ωB97M-V/C-PCM//B3LYP-D4 gives the aqueous oxidation of the Si-H bond of SiH2(SiH3)-H (a cluster model of silicon) by H2O2 with F⁻ (3 further explicit waters, etchant at 1 mol/L, its parts already together, multistep oxidation) (remark: this method missed its lab check) a complexation free energy at 25 °C (reactant complex minus separated reactants) of 29.6 kJ/mol, a Gibbs free energy change at 25 °C from the separated reactants to transition state 1 (Si-F bond-forming step) of 60.8 kJ/mol, a ΔG_IM relative to the sum of the isolated reactants (adduct intermediate, T = 25 °C) of 52.6 kJ/mol, a G(TS2) − G(separated reactants) for H–O bond making, Si–H and O–O bond breaking and H transfer at 25 °C of 126.0 kJ/mol and a free energy of the product complex with respect to the isolated reactants at 25 °C of -390.4 kJ/mol.

GGA-PBEsol gives the band of the bend of OH bonded to three La (the highest in wavenumber of 4 such; one mode per cell) at the reacting site before the step O-H* + HfCl4 → O-HfCl3* + HCl on (0001)-oriented hexagonal La2O3 with a hydroxylated surface (OH coverage: 10.0 nm⁻²) (cell area 1.2 nm²) (remark: not checked against measurements; one of several forms of this termination; rough, from few k-points) a sum of the two in-plane components of the infrared intensity per cell of 95 km/mol.

HSE gives the N-decorated V_O near the interface between SiO2 and the polar GaN surfaces (amorphous SiO2 on GaN(0001) (Ga face), interface no. 1, 0.7 Å from the interface into the SiO2) (remark: one site in one model; not checked against measurements) a passivation reaction energy E_r (products minus reactants) using N2 molecules as the reference, with the Fermi level halfway between the GaN band edges of 0.12 eV and a passivation energy ΔE_pass with NH3 as precursor and 3/2 H2 as by-product (negative = exothermic), E_F at midgap of GaN of 1.23 eV.

rev-vdW-DF2 gives the reaction Hf(CH3)(NH3)Cp2* → Hf(CH3)(NH2)Cp2* + H* on Hf/N-terminated HfN(100) a d_TS(N-H), breaking bond of 1.31 Å, an imaginary frequency of the transition state (magnitude, rigid slab) of 1163 cm^-1, a net Bader charge of the adsorbate at the transition state of -0.28 e and a change in forward activation energy on including zero-point energy of -0.09 eV.

binary-encounter-Bethe (BEB) theory on G0W0 levels//ωB97X-D3(BJ) predicts that gaseous BCl2I (name: dichloroiodoborane) (remark: not checked against measurements) has a Maxwellian electron-impact ionization rate coefficient at T_e = 2 eV of 3.9e-16 m³/s, a Maxwellian electron-impact ionization rate coefficient at T_e = 3 eV of 3.3e-15 m³/s, a Maxwellian electron-impact ionization rate coefficient at T_e = 5 eV of 2.1e-14 m³/s and a Maxwellian electron-impact ionization rate coefficient at T_e = 10 eV of 1e-13 m³/s.

r²SCAN with HSE06 band edges gives interstitial Pt in ferroelectric LiTaO3 in R3c (remark: a lower state may be missing; spin-orbit coupling matters here, and is left out; less sure for a partly filled d or f shell; the host's gap is unsure) a (0/-2) charge transition level above the VBM of 4.75 eV and a (0/-2) charge transition level below the CBM of 0.69 eV.

r²SCAN ΔSCF on r²SCAN+rVV10 geometries gives a Co atom (bonded to 5 C and Co; one of 2 alike) of intact adsorbed dicobalt hexacarbonyl tert-butylacetylene on hydroxylated monoclinic HfO2(-111), with 2.3 terminal OH and 2.3 bridging OH per nm² (coverage 0.76 per nm²) (remark: not checked against measurements; less sure for a transition metal in a compound) an initial-state part of the Co 2p3/2 shift (relative to Co bonded to 5 C and Co in gaseous CCTBA) of 0.70 eV.

rev-vdW-DF2 predicts that a single Mg-for-Ti substitution 0.4 Å under the mixed Si–Ti termination of TiSi(210) (in the b < c < a setting) (remark: this method missed its lab check on pure metals) has a Mg-for-Ti substitution energy vs. solid magnesium and titanium of 0.79 eV and a segregation energy relative to the equivalent site 5.1 Å below the surface (negative if this site is favored) of -1.51 eV.

PBE0-D3(BJ)//ωB97X-D3(BJ) predicts that the pre-reactive complex for gas-phase ligand exchange between GaH2(C2H5) and AlH3 to form GaH3 and AlH2(C2H5) (singlet state) (remark: not checked against measurements) has a ΔH(298 K) relative to separated reactants of -136.5 kJ/mol.

HSE predicts that an H atom in an interstitial position near the boundary between orthorhombic Hf0.5Zr0.5O2(100) and amorphous Al2O3 (2.1 Å from interface 2 in a-Al2O3, bonded to 1 O for q = +1 and to 1 Al for q = -1) (remark: one site in one model; this method missed its lab check) has a defect charge transition energy (+1/-1) above the valence band edge of orthorhombic Hf0.5Zr0.5O2 of 3.95 eV, a trap depth ε(+1/-1) below the o-Hf0.5Zr0.5O2 CBM of 1.62 eV, a thermodynamic charge-state transition energy (+1/-1) measured from the valence band top of amorphous Al2O3 of 3.55 eV and an E_C − E_t (+1/-1, a-Al2O3) of 1.89 eV.

r²SCAN+rVV10 predicts that the band of the O-H stretch of weakly hydrogen-bonded OH bonded to Mo and Si (2 modes per cell) at the reacting site after the step O-H* + MoO2Cl2 → O-MoO2Cl* + HCl on 4H-SiC(0001), with one OH on each top Si atom (1.0 nm² cell) (remark: an idealized termination; the product may have lower forms) has an ω_harm (intensity-weighted mean) of 3591 cm^-1 and a vibrational wavenumber in the harmonic approximation with hydrogen exchanged for deuterium of 2613 cm^-1.

harmonic transition-state theory on RPBE//rev-vdW-DF2 predicts that the reaction CH3CH2OH* → CH2CH2OH* + H* on Ru(0001) precovered with 1.3 COD per nm² (1.59 nm² cell, cod: 1,5-cyclooctadiene) (remark: the reactant is unbound in this method, so this means little) has a log10(k_f/s⁻¹) at 200 °C of 3.5, a log10(k_f/s⁻¹) at 300 °C of 5.0 and a log10(k_f/s⁻¹) at 400 °C of 6.0.